Simulation summary

Formula, System, Functional, Remark, "Change in transition-state energy from the clean surface, with both energies relative to the gas [eV]"
reaction HCOOH* → HCO* + OH* on Ru(10-15) precovered with 2.4 Me-amd per nm², "1.69 nm² cell, Me-amd: N,N'-dimethylacetamidinate", RPBE//rev-vdW-DF2, the clean surface's cell may differ in width, 0.94